DFT results

Q: What does HSE give for Ta-site Zr (ZrTa) (site 1 of 4) in WTa$_{15}$ (space group Pm-3m) (1 of 30 replaced)?
A: The substitution energy is 0.59 eV.

Q: What does GGA-PBEsol give for C-site Si (SiC) in GaTi$_{2}$C (space group R3m) (1 of 7 replaced)?
A: The substitution energy is 3.10 eV.

Task: estimate the optB86b-vdW result for Ge-site Ga (GaGe) (site 4 of 6) in SnGe$_{3}$ (space group P-6m2) (1 of 36 replaced) (remark: doubtful: it includes the strain energy of another functional's geometry).
Answer: substitution energy 0.12 eV

Q: What does GGA-PBEsol give for Ta-site Nb (NbTa) in Mn$_{4}$TaHf$_{3}$ (space group P4/mmm) (1 of 4 replaced)?
A: The substitution energy is 0.22 eV.

Q: What does r²SCAN give for Mg-site Al (AlMg) (site 1 of 3) in Ga$_{2}$Mg$_{6}$Sr (space group P4/mmm) (1 of 24 replaced)?
A: The substitution energy is 0.05 eV.

Q: What does DFT-LDA give for As substituting for Se in Pb2SeTe (space group R3m) (1 in 7) (remark: doubtful: it includes the strain energy of another functional's geometry)?
A: The substitution energy is 1.44 eV.

Q: What does r²SCAN give for Se-site Sb (SbSe) (next to 3 Mg and 1 Zn) in Zn$_{5}$MgS$_{4}$Se$_{2}$ (space group P3m1) (1 of 6 replaced)?
A: The substitution energy is 3.66 eV.

Q: What does rVV10 give for O-site C (CO) (2-fold site) in CuSiO$_{3}$ (space group Pmma) (1 of 24 replaced) (remark: not the ground state)?
A: The substitution energy is 7.05 eV.

Task: estimate the GGA-PBEsol result for Cu substituting for Si in Ta2Si (space group I4/mcm) (1 in 8).
Answer: substitution energy 1.31 eV

Q: What does SevenNet-l3i5 (machine-learned potential) give for Ni substituting for Ag in PtAgCu2 (space group P4/mmm) (1 in 8)?
A: The substitution energy is 0.29 eV.

Q: What does HSE give for Ga-site Ge (GeGa) in SnGa$_{2}$MgAs$_{4}$ (space group I-42m) (1 of 8 replaced) (remark: doubtful: it includes the strain energy of another functional's geometry)?
A: The substitution energy is 1.56 eV.

Task: estimate the HSE result for Sc-site Ti (TiSc) in Pt$_{2}$Hf$_{2}$Sc (space group P4/mbm) (1 of 6 replaced).
Answer: substitution energy 0.38 eV

Task: estimate the AM05 result for Zn-site In (InZn) in ZnAuLaAs$_{2}$ (space group P3m1) (1 of 9 replaced) (remark: doubtful: it includes the strain energy of another functional's geometry).
Answer: substitution energy 0.59 eV

Task: estimate the r²SCAN result for At-site S (SAt) (site 1 of 2) in LaFAt$_{2}$ (space group R3m) (1 of 14 replaced) (remark: doubtful: it includes the strain energy of another functional's geometry).
Answer: substitution energy 1.51 eV

Q: What does GGA-PBEsol give for O-site S (SO) (site 5 of 6) in Ti$_{4}$Bi$_{2}$O$_{11}$ (space group P-1) (1 of 22 replaced) (remark: doubtful: the cell isn't fully relaxed)?
A: The substitution energy is 4.06 eV.

Task: estimate the PET-OMat-S (machine-learned potential) result for Mg substituting for Zn (next to 4 Se) in HgZn3Se2Te2 (space group P3m1) (1 in 12).
Answer: substitution energy -1.18 eV

Task: estimate the HSE result for Ge-site Ga (GaGe) in CuSc$_{3}$Mg$_{3}$Ge$_{2}$ (space group P31m) (1 of 6 replaced) (remark: doubtful: it includes the strain energy of another functional's geometry).
Answer: substitution energy 0.50 eV

Task: estimate the HSE result for vanadium-site Mg (Mg$_{V}$) in tetragonal V$_{2}$ZnO$_{4}$ (1 of 8 replaced) (remark: doubtful: it includes the strain energy of another functional's geometry).
Answer: substitution energy 1.25 eV

Q: What does r²SCAN give for Nb-site Cd (CdNb) in C15 Co$_{2}$Nb (space group Fd-3m) (1 of 8 replaced) (remark: doubtful: the cells may be in different spin or electronic states, so their differences needn't come from the stated change)?
A: The substitution energy is -1.56 eV.

Q: What does GGA-PBEsol give for Al-site Ga (GaAl) in Al$_{2}$In (space group P-3m1) (1 of 18 replaced)?
A: The substitution energy is -0.07 eV.

Q: What does HSE give for Cd substituting for Zn (site 2 of 2) in BeHgZn2S4 (space group R3m) (1 in 8) (remark: doubtful: it includes the strain energy of another functional's geometry)?
A: The substitution energy is 0.60 eV.

Task: estimate the vdW-DF2 result for Ag-site Cd (CdAg) in Al$_{2}$AgLiSe$_{4}$ (space group I-42m) (1 of 5 replaced).
Answer: substitution energy 0.54 eV

Q: What does rev-vdW-DF2 give for Sb-site Sn (SnSb) in Al$_{2}$PSb (space group I-42d) (1 of 16 replaced) (remark: doubtful: it includes the strain energy of another functional's geometry)?
A: The substitution energy is 1.42 eV.

Q: What does r²SCAN give for C-site P (PC) in Pt$_{2}$LaB$_{2}$C (space group I4/mmm) (1 of 5 replaced)?
A: The substitution energy is 0.78 eV.

Task: estimate the GGA-PBEsol result for In-site Cd (CdIn) (site 1 of 2) in Al$_{4}$In$_{2}$N$_{3}$P$_{3}$ (space group P1) (1 of 4 replaced).
Answer: substitution energy -0.08 eV

Q: What does r2SCAN+rVV10 give for Al-site In (InAl) (site 4 of 4) in Al$_{4}$Ga$_{4}$As$_{7}$Sb (space group Cm) (1 of 8 replaced)?
A: The substitution energy is 0.59 eV.

Task: estimate the GGA-PBEsol result for N-site P (PN) (site 4 of 5) in Zr$_{6}$HfC$_{2}$N$_{5}$ (space group Imm2) (1 of 10 replaced) (remark: doubtful: two programs disagree under PBEsol).
Answer: substitution energy 2.87 eV

Task: estimate the BEEF-vdW result for P-site C (CP) (site 2 of 2) in La$_{4}$P$_{3}$Sb (space group Pmmm) (1 of 12 replaced) (remark: doubtful: it includes the strain energy of another functional's geometry).
Answer: substitution energy 4.70 eV

Task: estimate the r²SCAN result for Ni-site Ag (AgNi) in Au$_{6}$NiMg (space group P4/mmm) (1 of 4 replaced).
Answer: substitution energy -0.71 eV

Q: What does PET-OMat-S (machine-learned potential) give for Mg-site Li (LiMg) (site 1 of 2) in BiMgO$_{3}$ (space group R3) (1 of 8 replaced)?
A: The substitution energy is 2.52 eV.

Q: What does DFT-LDA give for Hf-site Ta (TaHf) (site 2 of 4) in In$_{2}$TiHf$_{9}$ (space group P4/mmm) (1 of 18 replaced) (remark: doubtful: it includes the strain energy of another functional's geometry)?
A: The substitution energy is 0.50 eV.

Q: What does r²SCAN give for Se-site Te (TeSe) in HgPd$_{5}$Se (space group P4/mmm) (1 of 4 replaced)?
A: The substitution energy is -0.21 eV.